Computed values

monoclinic barium disilicide (BaSi₂) in C2/m, no. 12, (010) surface, 10.4 Å thick film; LDA; density of states within about 0.2 eV of the Fermi energy 0.360 states/eV per atom
rhombohedral ordered Ta₁.₅Nb₁.₅Pt in R32, no. 155, (101̄0) surface, 10.5 Å thick film; r2SCAN; density of states within about 0.2 eV of the Fermi energy 0.952 states/eV per atom
cubic MgMnRhPt in F4̄3m, no. 216, (110) surface, 6.5 Å thick film; LDA; density of states within about 0.2 eV of the Fermi energy 0.847 states/eV per atom; spin polarization near E_F 34.71 %; maximum local spin moment 3.628 μ_B
tetragonal CaMg₂Cu₄ in I4/mmm, no. 139; r²SCAN+rVV10; density of states within about 0.2 eV of the Fermi energy 0.325 states/eV per atom
tetragonal W₅RuIr₄ in P4/mmm, no. 123; PBEsol; density of states within about 0.2 eV of the Fermi energy 0.583 states/eV per atom; G_H 198.4 GPa; Young's modulus (Voigt–Reuss–Hill average) 502.2 GPa; second-order elastic constant C11 721.4 GPa; second-order elastic constant C12 105.0 GPa; second-order elastic constant C13 242.0 GPa
rhombohedral Sb₃Se₄ in R3̄m, no. 166, 2D sheet, 1L nanosheet; LDA; density of states within about 0.2 eV of the Fermi energy 0.374 states/eV per atom
trigonal Nb₄V₂Mo₃ in P3̄m1, no. 164, (112̄0) surface, 4.5 Å thick film; HSE06; density of states within about 0.2 eV of the Fermi energy 1.058 states/eV per atom
SrLa2 in I4/mmm; r2SCAN; density of states within about 0.2 eV of the Fermi energy 1.200 states/eV per atom; average band velocity magnitude at E_F 2.914 10⁵ m/s
cubic Rb₂AgNiF₆ in Fm3̄m, no. 225; optB88-vdW; density of states within about 0.2 eV of the Fermi energy 0.165 states/eV per atom; spin polarization near E_F 99.62 %; maximum local spin moment 1.030 μ_B
α-ruthenium(III) iodide in R3̄, no. 148; rVV10; density of states within about 0.2 eV of the Fermi energy 1.275 states/eV per atom
tetragonal Y₂NiZn in P4/mmm, no. 123, (110) surface, 9.7 Å thick film; HSE06; density of states within about 0.2 eV of the Fermi energy 0.617 states/eV per atom
monoclinic Nb₄GeSe₈ in C2/m, no. 12, 2D sheet, 2-layer-thick film; rVV10; density of states within about 0.2 eV of the Fermi energy 0.596 states/eV per atom
rhombohedral Ti₃Ru₄Zn in R3̄m, no. 166; HSE06; density of states within about 0.2 eV of the Fermi energy 0.452 states/eV per atom
Sr6Pt2Pd in P-31m, (11-20) surface, 11.0 Å film; PBEsol; density of states within about 0.2 eV of the Fermi energy 0.653 states/eV per atom
orthorhombic TiRh₂ in Pnma, no. 62, (010) surface, 8.2 Å thick film; PBEsol; density of states within about 0.2 eV of the Fermi energy 0.804 states/eV per atom
tetragonal Pt₂AgGa₂ in P4/mbm, no. 127, (100) surface, 11.1 Å thick film; PBEsol; density of states within about 0.2 eV of the Fermi energy 0.294 states/eV per atom
MgZrRh in Pnma, (001) surface, 12.2 Å film; LDA; density of states within about 0.2 eV of the Fermi energy 0.727 states/eV per atom
Ti2Sn in Pnma, (001) surface, 12.8 Å film; PBEsol; density of states within about 0.2 eV of the Fermi energy 1.124 states/eV per atom
Zr3Ni2Si4 in C2/m, (110) surface, 10.8 Å film; PBEsol; density of states within about 0.2 eV of the Fermi energy 0.413 states/eV per atom
CaY₂Ru, (110) thin film, thickness: approx. 10 Å, indexing: ordered cell, substitution: Mg for outermost Ca; vdW-DF3-opt1; density of states within about 0.2 eV of the Fermi energy 0.902 states/eV per atom
Mg4NiCu in P4/mcc, (101) surface, 8.0 Å film; PBEsol; density of states within about 0.2 eV of the Fermi energy 0.439 states/eV per atom
Hf2PdCu2 in P4/mbm, (100) surface, 10.2 Å film; vdW-DF-C09; density of states within about 0.2 eV of the Fermi energy 0.809 states/eV per atom
Sc3NiAu2 in P-3m1, (10-10) surface, 8.0 Å film; r2SCAN; density of states within about 0.2 eV of the Fermi energy 0.652 states/eV per atom
tetragonal Ta₄FeCo in I422, no. 97, (100) surface, 12.1 Å thick film; HISS (remark: doubtful: the k-mesh, or the interpolation on it, may be too coarse); density of states within about 0.2 eV of the Fermi energy 0.598 states/eV per atom
monoclinic RhCuSe₄ in P2/m, no. 10, (100) surface, 19.2 Å thick film; LDA; density of states within about 0.2 eV of the Fermi energy 0.465 states/eV per atom
tetragonal TaPt in P4/mmm, no. 123, (110) surface, 17.8 Å thick film; PBEsol; density of states within about 0.2 eV of the Fermi energy 0.691 states/eV per atom
NiCuTe, (001) thin film, thickness: approx. 12 Å, indexing: ordered cell, substitution: Fe for outermost Cu; HSE06; density of states within about 0.2 eV of the Fermi energy 0.218 states/eV per atom; spin polarization near E_F 13.94 %; maximum local spin moment 3.350 μ_B
orthorhombic La₂Rh₂Pd in Immm, no. 71, (100) surface, 9.1 Å thick film; r2SCAN; density of states within about 0.2 eV of the Fermi energy 0.591 states/eV per atom
Nb4CrN5 in I4/m, (001) surface, 4.3 Å film; PBEsol; density of states within about 0.2 eV of the Fermi energy 0.369 states/eV per atom; spin polarization near E_F -17.24 %; maximum local spin moment 2.356 μ_B
AuSn in P4/mmm, (110) surface, 19.5 Å film; r2SCAN; density of states within about 0.2 eV of the Fermi energy 0.388 states/eV per atom
tetragonal NiAu₄Zn₃ in P4/mmm, no. 123; PBEsol; density of states within about 0.2 eV of the Fermi energy 0.376 states/eV per atom; second-order elastic constant C11 148.9 GPa; second-order elastic constant C12 160.8 GPa; second-order elastic constant C13 151.9 GPa; second-order elastic constant C33 161.9 GPa; second-order elastic constant C44 62.23 GPa
tetragonal CaRuCoAs₂ in I4̄m2, no. 119, (100) surface, 4.0 Å thick film; PBEsol; density of states within about 0.2 eV of the Fermi energy 0.822 states/eV per atom; spin polarization near E_F -53.51 %; maximum local spin moment 0.555 μ_B